{"compound": "ordered In2Si0.5Ge0.5O", "space_group": "C2, monoclinic", "method": "PBEsol", "alloy formation enthalpy from the I-42d parent compounds In2GeO and In2SiO [meV per atom]": 0.790}